## dugganite-type Pb3Mn3(TeO6)(PO4)2
r2SCAN+U results
electrons per atom (filled shells, Pb 6s): 1.9
band centre from the valence band top (filled shells, Pb 6s): -6.13 eV
electrons per atom (filled shells, Pb 6p): 0.9
band centre from the valence band top (filled shells, Pb 6p): -3.86 eV
electrons per atom (filled shells, Mn 3d): 5.2
band centre from the valence band top (filled shells, Mn 3d): -2.21 eV

## LaY2Rh (Cmcm)
r²SCAN results
electrons per atom (filled shells, Rh 4d): 8.4
band centre from the Fermi level (filled shells, Rh 4d): -2.68 eV

## triclinic C13H10Ag3As2NO5 (P-1)
r2SCAN+rVV10 results
electrons per atom (filled shells, H 1s): 0.7
band centre from the valence band top (filled shells, H 1s): -6.57 eV

## orthorhombic La2ScNiIr2Sn3 (Amm2)
r²SCAN results
electrons per atom (filled shells, La 5d): 2.3
band centre from the Fermi level (filled shells, La 5d): -2.71 eV
electrons per atom (filled shells, La 4f): 0.2
band centre from the Fermi level (filled shells, La 4f): -1.82 eV
electrons per atom (filled shells, Sc 3d): 1.7
band centre from the Fermi level (filled shells, Sc 3d): -2.43 eV

## monoclinic AgPtH2Cl8 (C2/m)
r2SCAN+rVV10 results
electrons per atom (filled shells, Cl 3p): 5.3
band centre from the valence band top (filled shells, Cl 3p): -2.43 eV

## orthorhombic Rb2LiTaTe4 (Fddd)
r2SCAN+rVV10 results
electrons per atom (filled shells, Rb 4p): 6.0
band centre from the valence band top (filled shells, Rb 4p): -11.36 eV
electrons per atom (filled shells, Ta 5d): 3.9
band centre from the valence band top (filled shells, Ta 5d): -2.23 eV
electrons per atom (filled shells, Te 5s): 1.8
band centre from the valence band top (filled shells, Te 5s): -10.30 eV

## hexagonal Ti4C2BiAs (P-6m2)
r²SCAN results
electrons per atom (filled shells, Bi 6p): 3.5
band centre from the Fermi level (filled shells, Bi 6p): -3.99 eV
electrons per atom (filled shells, As 4s): 1.6
band centre from the Fermi level (filled shells, As 4s): -11.13 eV
electrons per atom (filled shells, As 4p): 3.7
band centre from the Fermi level (filled shells, As 4p): -3.24 eV

## C8H12N2O3 (P21)
r2SCAN+rVV10 results
electrons per atom (filled shells, C 2p): 2.6
band centre from the valence band top (filled shells, C 2p): -5.26 eV
electrons per atom (filled shells, H 1s): 0.6
band centre from the valence band top (filled shells, H 1s): -5.74 eV
electrons per atom (filled shells, O 2p): 4.7
band centre from the valence band top (filled shells, O 2p): -2.74 eV

## tetragonal MnNi5Zn2 (I4/mmm)
r²SCAN results
electrons per atom (filled shells, Mn 3d): 5.7
band centre from the Fermi level (filled shells, Mn 3d): -2.62 eV
electrons per atom (filled shells, Ni 3d): 8.9
band centre from the Fermi level (filled shells, Ni 3d): -1.91 eV
electrons per atom (filled shells, Zn 3d): 10
band centre from the Fermi level (filled shells, Zn 3d): -7.44 eV

## Hf3Pt2Si3 (Cmcm)
r²SCAN results
electrons per atom (filled shells, Hf 5d): 3.2
band centre from the Fermi level (filled shells, Hf 5d): -2.70 eV
electrons per atom (filled shells, Pt 5d): 8.9
band centre from the Fermi level (filled shells, Pt 5d): -4.74 eV
electrons per atom (filled shells, Si 3p): 3.0
band centre from the Fermi level (filled shells, Si 3p): -4.32 eV

## rhombohedral La2MgRuO6 (R-3)
r²SCAN results
electrons per atom (filled shells, O 2p): 4.9
band centre from the valence band top (filled shells, O 2p): -4.00 eV

## hexagonal Sc6CoIn2 (P-62m)
r²SCAN results
electrons per atom (filled shells, In 5p): 2.8
band centre from the Fermi level (filled shells, In 5p): -1.87 eV

## cubic La12Fe6Bi (Im-3)
r²SCAN results
electrons per atom (filled shells, Bi 6s): 1.7
band centre from the Fermi level (filled shells, Bi 6s): -10.91 eV
electrons per atom (filled shells, Bi 6p): 3.7
band centre from the Fermi level (filled shells, Bi 6p): -2.52 eV

## monoclinic Rb2PbPuTe4 (P2/m)
r2SCAN+rVV10 results
electrons per atom (filled shells, Pu 5f): 5.2
band centre from the valence band top (filled shells, Pu 5f): -1.34 eV
electrons per atom (filled shells, Te 5s): 1.7
band centre from the valence band top (filled shells, Te 5s): -10.03 eV
electrons per atom (filled shells, Te 5p): 4.6
band centre from the valence band top (filled shells, Te 5p): -1.48 eV

## triclinic C21H24O8S2 (P1)
r2SCAN+rVV10 results
electrons per atom (filled shells, S 3p): 1.6
band centre from the valence band top (filled shells, S 3p): -6.67 eV

## Cd4Al6O12Te (I-43m)
r²SCAN results
electrons per atom (filled shells, Te 5s): 1.9
band centre from the valence band top (filled shells, Te 5s): -9.54 eV
electrons per atom (filled shells, Te 5p): 5.0
band centre from the valence band top (filled shells, Te 5p): -0.47 eV

## orthorhombic Ca2Pd3Au3 (Pmmm)
r²SCAN results
electrons per atom (filled shells, Pd 4d): 9.6
band centre from the Fermi level (filled shells, Pd 4d): -2.50 eV
electrons per atom (filled shells, Au 5d): 9.8
band centre from the Fermi level (filled shells, Au 5d): -4.57 eV

## orthorhombic Ba3Ag3Ga8 (Immm)
r²SCAN results
electrons per atom (filled shells, Ba 5p): 5.9
band centre from the Fermi level (filled shells, Ba 5p): -13.45 eV
electrons per atom (filled shells, Ag 4d): 9.8
band centre from the Fermi level (filled shells, Ag 4d): -4.84 eV
electrons per atom (filled shells, Ga 4s): 1.3
band centre from the Fermi level (filled shells, Ga 4s): -6.06 eV

## rhombohedral TlCeTe2 (R-3m)
r2SCAN+rVV10 results
electrons per atom (filled shells, Tl 6s): 1.9
band centre from the valence band top (filled shells, Tl 6s): -4.94 eV
electrons per atom (filled shells, Tl 6p): 1.0
electrons per atom (filled shells, Ce 5d): 1.8
electrons per atom (filled shells, Ce 4f): 1.2
band centre from the valence band top (filled shells, Ce 4f): -0.14 eV

## orthorhombic Ce3ON2 (Immm)
r²SCAN results
electrons per atom (filled shells, Ce 5d): 1.6
band centre from the Fermi level (filled shells, Ce 5d): -2.92 eV
electrons per atom (filled shells, Ce 4f): 1.1
band centre from the Fermi level (filled shells, Ce 4f): -0.80 eV
electrons per atom (filled shells, O 2p): 4.7
band centre from the Fermi level (filled shells, O 2p): -5.20 eV

## FeZrBr6 (C2/c)
r2SCAN+U+rVV10 results
electrons per atom (filled shells, Fe 3d): 6.2
band centre from the valence band top (filled shells, Fe 3d): -3.56 eV
electrons per atom (filled shells, Zr 4d): 2.5
electrons per atom (filled shells, Br 4p): 5.4
band centre from the valence band top (filled shells, Br 4p): -2.02 eV

## AgGa8Al5 (I-4)
r²SCAN results
electrons per atom (filled shells, Ag 4d): 9.8
band centre from the Fermi level (filled shells, Ag 4d): -5.23 eV
electrons per atom (filled shells, Ga 4s): 1.1
band centre from the Fermi level (filled shells, Ga 4s): -6.17 eV
electrons per atom (filled shells, Ga 4p): 2.1
band centre from the Fermi level (filled shells, Ga 4p): -4.12 eV

## orthorhombic Yb2YTaO7 (Cmcm)
r²SCAN results
electrons per atom (filled shells, Ta 5d): 2.3
band centre from the valence band top (filled shells, Ta 5d): -4.65 eV
electrons per atom (filled shells, O 2p): 4.9
band centre from the valence band top (filled shells, O 2p): -2.80 eV

## rhombohedral BaNiRh2 (R-3m)
r²SCAN results
electrons per atom (filled shells, Ba 5p): 6.0
band centre from the Fermi level (filled shells, Ba 5p): -13.43 eV
electrons per atom (filled shells, Ni 3d): 8.8
band centre from the Fermi level (filled shells, Ni 3d): -1.78 eV
electrons per atom (filled shells, Rh 4d): 8.4
band centre from the Fermi level (filled shells, Rh 4d): -2.51 eV

## monoclinic Bi2(SO4)3 (C2/c)
r²SCAN results
electrons per atom (filled shells, O 2p): 4.9
band centre from the valence band top (filled shells, O 2p): -2.89 eV

## tetragonal Nd4Si2O7S3 (I4_1/amd)
r²SCAN results
electrons per atom (filled shells, Nd 5d): 1.4
band centre from the valence band top (filled shells, Nd 5d): -3.57 eV
electrons per atom (filled shells, Si 3p): 0.9
band centre from the valence band top (filled shells, Si 3p): -5.92 eV
electrons per atom (filled shells, O 2p): 5.0
band centre from the valence band top (filled shells, O 2p): -4.30 eV

## tetragonal Ba2Gd2O5 (P4mm)
r²SCAN results
electrons per atom (filled shells, O 2p): 5.0
band centre from the valence band top (filled shells, O 2p): -1.60 eV

## monoclinic C13H23BrO (P2_1)
r2SCAN+rVV10 results
electrons per atom (filled shells, C 2p): 3.0
band centre from the valence band top (filled shells, C 2p): -4.00 eV
electrons per atom (filled shells, H 1s): 0.7
band centre from the valence band top (filled shells, H 1s): -4.59 eV
electrons per atom (filled shells, O 2p): 4.8
band centre from the valence band top (filled shells, O 2p): -3.06 eV

## triclinic C10H11N3O2 (P-1)
r2SCAN+rVV10 results
electrons per atom (filled shells, C 2p): 2.7
band centre from the valence band top (filled shells, C 2p): -5.01 eV
electrons per atom (filled shells, H 1s): 0.7
band centre from the valence band top (filled shells, H 1s): -5.35 eV
electrons per atom (filled shells, O 2p): 4.4
band centre from the valence band top (filled shells, O 2p): -3.89 eV

## monoclinic Cs2CoP4O12 (P2_1/c)
r2SCAN+U results
electrons per atom (filled shells, Cs 5p): 6.0
band centre from the valence band top (filled shells, Cs 5p): -6.70 eV
electrons per atom (filled shells, Co 3d): 7.2
band centre from the valence band top (filled shells, Co 3d): -2.05 eV
electrons per atom (filled shells, P 3p): 1.1
band centre from the valence band top (filled shells, P 3p): -6.37 eV

## orthorhombic YbGa2Se4 (Cccm)
r2SCAN+rVV10 results
electrons per atom (filled shells, Se 4p): 4.5
band centre from the Fermi level (filled shells, Se 4p): -4.20 eV

## Y3Fe4B4C3 (I4/mmm)
r²SCAN results
electrons per atom (filled shells, C 2p): 3.3
band centre from the Fermi level (filled shells, C 2p): -3.49 eV